Computed values

formula, symmetry, method, V/N [Å3/atom]
ScRuPtAl, F-43m, DFT (r2SCAN), 15
Hf2IrAu3, P4mm, DFT (r2SCAN), 18
LaScRu, P4/nmm, DFT (r2SCAN), 23
Cs2Rb3InI6, C2/m, r2SCAN+rVV10, 50
Cs2KGeBr5, Cmc21, r2SCAN+rVV10, 37
Ba2SbS3, Immm, r2SCAN+rVV10, 29
AcTcPO, P4/nmm, DFT (r2SCAN), 19
Sc3O2N, Immm, DFT (r2SCAN), 11
C10H13ClN4O3, P-1, r2SCAN+rVV10, 9
InSn5Te6, C2/m, r2SCAN+rVV10, 31
KCrOsO6, P312, DFT (r2SCAN), 15
CsTlMo2O8, P-3m1, DFT (r2SCAN), 21
YScHf2N4, Imma, DFT (r2SCAN), 12
Cu12Al3Si, P4/mmm, DFT (r2SCAN), 12
LaMg8Al4, I4/mmm, DFT (r2SCAN), 21
Y2Pd3Ga5, Ibam, DFT (r2SCAN), 18